{"compound": "a-InGaZnO4 (cooling rate 270 K/ps)", "system": "Ga atom (with a share of the trapped electrons; neighbours O at 1.88, 1.88 and 1.93 Å; nearest metal In at 2.64 Å; 2.56 Å from the defect) at interstitial H (charge -1; as a hydroxyl; nearest metals Zn at 2.4 Å, Zn at 2.4 Å, In at 2.5 Å, Ga at 2.6 Å and In at 2.6 Å)", "method": "DFT-r2SCAN", "remark": "not checked against measurements; a learned potential made the glass; metals trap two of the electrons, and in HSE06 such forms are almost never as stable as charge +1; without the cell's charged background, about 0.2 eV higher per unit of positive charge; with the core hole its sign may differ", "initial-state Ga 1s binding-energy shift (relative to its element's mean in the defect-free film) [eV]": 0.12, "initial-state Ga 1s binding-energy shift (relative to the same atom without the defect) [eV]": 0.31}
{"compound": "indium gallium oxide (amorphous, 1 In per 1 Ga)", "system": "Ga atom (bonded to 5 O; 3.83 Å from the defect) at an O vacancy holding two H (charge +2; as one H on metal and a hydroxyl; the missing O was bonded to 1 In and 2 Ga; nearest metals Ga at 1.6 Å, In at 2.1 Å, Ga at 2.7 Å, Ga at 3.0 Å and In at 3.2 Å)", "method": "DFT-r2SCAN", "remark": "not checked against measurements; a learned potential made the glass; without the cell's charged background, about 0.2 eV higher per unit of positive charge; with the core hole its sign may differ", "initial-state Ga 1s binding-energy shift (relative to its element's mean in the defect-free film) [eV]": -0.15, "initial-state Ga 1s binding-energy shift (relative to the same atom without the defect) [eV]": -0.06}
{"compound": "gallium zinc oxide (amorphous, 5 Ga per 1 Zn)", "system": "Ga atom (bonded to 5 O; 3.33 Å from the defect) at an O vacancy (charge +2; the missing O was bonded to 1 Ga and 2 Zn; nearest metals Ga at 2.3 Å, Zn at 2.9 Å, Ga at 2.9 Å, Zn at 2.9 Å and Ga at 3.3 Å)", "method": "DFT-r2SCAN", "remark": "not checked against measurements; a learned potential made the glass; without the cell's charged background, about 0.2 eV higher per unit of positive charge; with the core hole its sign may differ", "initial-state Ga 1s binding-energy shift (relative to its element's mean in the defect-free film) [eV]": -0.18, "initial-state Ga 1s binding-energy shift (relative to the same atom without the defect) [eV]": 0.02}
{"compound": "indium gallium oxide (amorphous, 1 In per 5 Ga)", "system": "Ga atom (bonded to 4 O; 3.64 Å from the defect) at an O vacancy holding two H (charge +2; as one H on metal and a hydroxyl; the missing O was bonded to 3 Ga; nearest metals Ga at 2.0 Å, Ga at 2.2 Å, Ga at 2.6 Å, Ga at 3.2 Å and Ga at 3.4 Å)", "method": "DFT-r2SCAN", "remark": "not checked against measurements; a learned potential made the glass; without the cell's charged background, about 0.2 eV higher per unit of positive charge; with the core hole its sign may differ", "initial-state Ga 1s binding-energy shift (relative to its element's mean in the defect-free film) [eV]": 0.16, "initial-state Ga 1s binding-energy shift (relative to the same atom without the defect) [eV]": -0.05}
{"compound": "amorphous oxide with a metal composition of In:Ga:Zn = 2:2:1", "system": "Ga atom (bonded to 4 O; 3.75 Å from the defect) at interstitial H (charge +1; as a hydroxyl; nearest metals Ga at 2.2 Å, Ga at 2.5 Å, Ga at 2.7 Å, In at 2.8 Å and Ga at 3.3 Å)", "method": "DFT-r2SCAN", "remark": "not checked against measurements; a learned potential made the glass; without the cell's charged background, about 0.2 eV higher per unit of positive charge; with the core hole its sign may differ", "initial-state Ga 1s binding-energy shift (relative to its element's mean in the defect-free film) [eV]": 0.20, "initial-state Ga 1s binding-energy shift (relative to the same atom without the defect) [eV]": -0.04}
{"compound": "amorphous In-Ga-Zn oxide (In:Ga:Zn = 4:2:3)", "system": "Ga atom (bonded to 4 O; 3.98 Å from the defect) at interstitial H (charge +1; as a hydroxyl; nearest metals Zn at 2.5 Å, Zn at 2.5 Å, In at 2.5 Å, Ga at 2.8 Å and Ga at 2.8 Å)", "method": "DFT-r2SCAN", "remark": "not checked against measurements; a learned potential made the glass; without the cell's charged background, about 0.2 eV higher per unit of positive charge; with the core hole its sign may differ", "initial-state Ga 1s binding-energy shift (relative to its element's mean in the defect-free film) [eV]": 0.07, "initial-state Ga 1s binding-energy shift (relative to the same atom without the defect) [eV]": -0.08}
{"compound": "amorphous oxide with a metal composition of In:Ga:Zn = 2:1:1", "system": "Ga atom (bonded to 4 O; 3.89 Å from the defect) at an O vacancy (charge 0; the missing O was bonded to 2 In, 1 Ga and 1 Zn; nearest metals Ga at 1.7 Å, In at 2.0 Å, In at 2.2 Å, Zn at 2.2 Å and Zn at 3.1 Å)", "method": "DFT-r2SCAN", "remark": "not checked against measurements; a learned potential made the glass; it may ionize in a larger cell; with the core hole its sign may differ", "initial-state Ga 1s binding-energy shift (relative to its element's mean in the defect-free film) [eV]": 0.00, "initial-state Ga 1s binding-energy shift (relative to the same atom without the defect) [eV]": 0.13}
{"compound": "amorphous Ga2O3", "system": "Ga atom (bonded to 6 O; 3.85 Å from the defect) at an O vacancy holding one H (charge +1; as H on metal; the missing O was bonded to 3 Ga; nearest metals Ga at 1.7 Å, Ga at 2.5 Å, Ga at 2.6 Å, Ga at 3.6 Å and Ga at 3.6 Å)", "method": "DFT-r2SCAN", "remark": "not checked against measurements; a learned potential made the glass; includes a lasting rearrangement of the glass; without the cell's charged background, about 0.2 eV higher per unit of positive charge; with the core hole its sign may differ", "initial-state Ga 1s binding-energy shift (relative to its element's mean in the defect-free film) [eV]": -0.44, "initial-state Ga 1s binding-energy shift (relative to the same atom without the defect) [eV]": 0.06}
{"compound": "gallium zinc oxide (amorphous, 2 Ga per 1 Zn)", "system": "Ga atom (bonded to 4 O; 3.56 Å from the defect) at an O vacancy holding one H (charge -1; as H on metal; the missing O was bonded to 3 Ga; nearest metals Ga at 1.4 Å, Ga at 1.6 Å, Ga at 2.2 Å, Ga at 3.4 Å and Zn at 3.4 Å)", "method": "DFT-r2SCAN", "remark": "not checked against measurements; a learned potential made the glass; metals trap two of the electrons, and in HSE06 such forms are almost never as stable as charge +1; without the cell's charged background, about 0.2 eV higher per unit of positive charge; with the core hole its sign may differ", "initial-state Ga 1s binding-energy shift (relative to its element's mean in the defect-free film) [eV]": -0.30, "initial-state Ga 1s binding-energy shift (relative to the same atom without the defect) [eV]": -0.12}
{"compound": "amorphous In-Ga-Zn oxide (In:Ga:Zn = 1:2:1)", "system": "Ga atom (bonded to 4 O; 2.89 Å from the defect) at interstitial H (charge +1; as a hydroxyl; nearest metals Ga at 2.3 Å, Zn at 2.4 Å, Ga at 2.5 Å, Zn at 2.7 Å and Ga at 2.9 Å)", "method": "DFT-r2SCAN", "remark": "not checked against measurements; a learned potential made the glass; without the cell's charged background, about 0.2 eV higher per unit of positive charge; with the core hole its sign may differ", "initial-state Ga 1s binding-energy shift (relative to its element's mean in the defect-free film) [eV]": 0.37, "initial-state Ga 1s binding-energy shift (relative to the same atom without the defect) [eV]": 0.14}
{"compound": "indium gallium oxide (amorphous, 3 In per 1 Ga)", "system": "Ga atom (bonded to 4 O; 3.40 Å from the defect) at an O vacancy holding one H (charge -1; as H on metal; the missing O was bonded to 3 In and 1 Ga; nearest metals Ga at 1.6 Å, In at 2.3 Å, In at 2.6 Å, In at 3.0 Å and In at 3.6 Å)", "method": "DFT-r2SCAN", "remark": "not checked against measurements; a learned potential made the glass; it may ionize in a larger cell; metals trap two of the electrons, and in HSE06 such forms are almost never as stable as charge +1; without the cell's charged background, about 0.2 eV higher per unit of positive charge; with the core hole its sign may differ", "initial-state Ga 1s binding-energy shift (relative to its element's mean in the defect-free film) [eV]": -0.11, "initial-state Ga 1s binding-energy shift (relative to the same atom without the defect) [eV]": 0.14}
{"compound": "amorphous oxide with a metal composition of In:Ga:Zn = 2:1:3", "system": "Ga atom (neighbours O at 1.83, 1.85 and 1.85 Å; H at 1.68 Å; nearest metal In at 3.04 Å; 1.68 Å from the defect) at an O vacancy holding one H (charge +1; as H on metal; the missing O was bonded to 1 In, 1 Ga and 2 Zn; nearest metals Ga at 1.8 Å, Zn at 2.0 Å, Zn at 2.4 Å, In at 2.6 Å and Zn at 3.5 Å)", "method": "DFT-r2SCAN", "remark": "not checked against measurements; a learned potential made the glass; without the cell's charged background, about 0.2 eV higher per unit of positive charge; with the core hole its sign may differ", "initial-state Ga 1s binding-energy shift (relative to its element's mean in the defect-free film) [eV]": 0.52, "initial-state Ga 1s binding-energy shift (relative to the same atom without the defect) [eV]": 0.44}
{"compound": "amorphous oxide with a metal composition of In:Ga:Zn = 1:1:2", "system": "Ga atom (bonded to 4 O; 3.46 Å from the defect) at interstitial H (charge -1; as a hydroxyl; nearest metals In at 2.5 Å, In at 2.6 Å, Zn at 2.6 Å, Zn at 2.8 Å and In at 2.9 Å)", "method": "DFT-r2SCAN", "remark": "not checked against measurements; a learned potential made the glass; metals trap two of the electrons, and in HSE06 such forms are almost never as stable as charge +1; without the cell's charged background, about 0.2 eV higher per unit of positive charge; with the core hole its sign may differ", "initial-state Ga 1s binding-energy shift (relative to its element's mean in the defect-free film) [eV]": -0.33, "initial-state Ga 1s binding-energy shift (relative to the same atom without the defect) [eV]": -0.13}
{"compound": "amorphous oxide with a metal composition of In:Ga:Zn = 5:1:3", "system": "Ga atom (bonded to 4 O; 3.91 Å from the defect) at interstitial H (charge -1; as H on metal; nearest metals Zn at 1.7 Å, Zn at 1.8 Å, Zn at 1.9 Å, In at 3.3 Å and In at 3.3 Å)", "method": "DFT-r2SCAN", "remark": "not checked against measurements; a learned potential made the glass; usually not the lowest form at this charge; without the cell's charged background, about 0.2 eV higher per unit of positive charge; with the core hole its sign may differ", "initial-state Ga 1s binding-energy shift (relative to its element's mean in the defect-free film) [eV]": -0.14, "initial-state Ga 1s binding-energy shift (relative to the same atom without the defect) [eV]": -0.08}
{"compound": "amorphous oxide with a metal composition of In:Ga:Zn = 1:1:4", "system": "Ga atom (bonded to 4 O; 3.97 Å from the defect) at an O vacancy (charge 0; the missing O was bonded to 1 In, 1 Ga and 1 Zn; nearest metals Ga at 1.4 Å, Zn at 1.5 Å, In at 2.8 Å, Ga at 3.3 Å and Zn at 3.5 Å)", "method": "DFT-r2SCAN", "remark": "not checked against measurements; a learned potential made the glass; with the core hole its sign may differ", "initial-state Ga 1s binding-energy shift (relative to its element's mean in the defect-free film) [eV]": -0.12, "initial-state Ga 1s binding-energy shift (relative to the same atom without the defect) [eV]": -0.13}
{"compound": "amorphous In-Ga-Zn oxide (In:Ga:Zn = 2:3:1)", "system": "Ga atom (bonded to 4 O; 3.42 Å from the defect) at an O vacancy holding one H (charge -1; as H on metal; the missing O was bonded to 2 In, 1 Ga and 1 Zn; nearest metals In at 1.5 Å, In at 1.8 Å, In at 2.6 Å, In at 2.8 Å and Ga at 3.4 Å)", "method": "DFT-r2SCAN", "remark": "not checked against measurements; a learned potential made the glass; metals trap two of the electrons, and in HSE06 such forms are almost never as stable as charge +1; without the cell's charged background, about 0.2 eV higher per unit of positive charge; with the core hole its sign may differ", "initial-state Ga 1s binding-energy shift (relative to its element's mean in the defect-free film) [eV]": 0.45, "initial-state Ga 1s binding-energy shift (relative to the same atom without the defect) [eV]": 0.12}
{"compound": "amorphous oxide with a metal composition of In:Ga:Zn = 1:3:2", "system": "Ga atom (bonded to 4 O; 3.15 Å from the defect) at an O vacancy holding two H (charge 0; as two H on metals; the missing O was bonded to 2 Ga and 1 Zn; nearest metals Ga at 1.9 Å, Ga at 2.0 Å, Zn at 2.2 Å, Ga at 3.1 Å and Ga at 3.2 Å)", "method": "DFT-r2SCAN", "remark": "not checked against measurements; a learned potential made the glass; with the core hole its sign may differ", "initial-state Ga 1s binding-energy shift (relative to its element's mean in the defect-free film) [eV]": 0.13, "initial-state Ga 1s binding-energy shift (relative to the same atom without the defect) [eV]": -0.04}